## Br₂KLi (010) surface (Cmcm), thickness t = 14.5 Å
DFT (r2SCAN) results
theoretical direct gap Eg,dir: 4.882 eV

## La2WO6 (Pmn21), (100) surface, 11.0 Å film
hybrid DFT (HSE06) results
theoretical direct gap Eg,dir: 4.381 eV

## S₃Sc₂ (010) surface (Fddd), thickness t = 5.1 Å
HISS results
theoretical direct gap Eg,dir: 3.213 eV
measured: bulk S3Sc2 (Fddd): band gap = 2.8 eV

## CsIO₆Ti (11-20) surface (P312), thickness t = 5.2 Å
HISS+SOC results
theoretical direct gap Eg,dir: 5.075 eV

## H₅KRb₄ (11-20) surface (R-3m), thickness t = 4.1 Å
hybrid DFT (HSE06) results
theoretical direct gap Eg,dir: 3.170 eV

## BeSe₂TeZn₂ (11-20) surface (P3m1), thickness t = 6.0 Å
DFT (r2SCAN) results
theoretical direct gap Eg,dir: 2.470 eV

## matlockite-type BaFI (100) surface (P4/nmm), thickness t = 9.2 Å
HSE06@PBE results
theoretical direct gap Eg,dir: 4.578 eV

## IMgO₆Tl (11-20) surface (P312), thickness t = 5.2 Å
DFT (r2SCAN) results
remark: doubtful
theoretical direct gap Eg,dir: 1.987 eV

## Al₂As₃In (100) surface (Pmn2₁), thickness t = 6.2 Å
GW (G0W0 from r2SCAN) results
theoretical direct gap Eg,dir: 1.891 eV

## In₂SSe (Imm2)
HISS results
theoretical direct gap Eg,dir: 1.803 eV
mh* (harmonic average over directions): 0.344 m₀

## Ag2HgGeS2Te2 (Fmm2), (110) surface, 9.0 Å film
DFT (PBEsol) results
remark: doubtful: the cells may differ in a second way, such as a distortion that only some of them made, so their differences needn't come from the stated change
theoretical direct gap Eg,dir: 1.235 eV

## Ga2Al5N7 (C2/m), (001) surface, 12.8 Å film
DFT (PBEsol) results
theoretical direct gap Eg,dir: 1.845 eV